{"compound": "bare Ru(0001)", "system": "surface Ru atom (bonded to 9 Ru, and to N of the adsorbate; 0.1 Å above the adsorbate-free surface's top heavy atom; one of 3 alike) beside the adsorbed product of the step Ti(NMe2)3* → Ti(NMe2)2* + NMe2* (earlier: Ti(NMe2)4 dissociates at its bond to NMe2), coverage 0.99 per nm²", "method": "PBEsol ΔSCF on r2SCAN+rVV10 geometries", "remark": "its lab check passed, but had no case like this; the product may have lower forms", "core-level Ru 3d5/2 binding energy (from the Fermi level, calibrated to one measured line) [eV]": 279.85, "core-level Ru 3d5/2 binding-energy shift (relative to the substrate's own line) [eV]": -0.14}
{"compound": "pristine RuAl (110) facet", "system": "surface Ru atom (bonded to 6 Al and 4 Ru, and to Cl and Mo of the adsorbate; 0.1 Å above the adsorbate-free surface's top heavy atom) beside reacted MoCl5 (split into Cl4Mo (on Al and Ru) and Cl (on Al and Ru)), at a coverage of 1.00/nm²", "method": "PBEsol ΔSCF on r2SCAN+rVV10 geometries", "remark": "its lab check passed, but had no case like this; its calibration, in a metal, may not carry over; other products may be lower", "core-level Ru 3d5/2 binding energy (from the Fermi level, calibrated to one measured line) [eV]": 278.79}